Simulation summary

With r2SCAN-L, we obtain for Pb substituting for Al in PdAl2 in Fm-3m (6.25% Pb) a density of states within about 0.4 eV of the Fermi level of 0.391 states/eV per atom.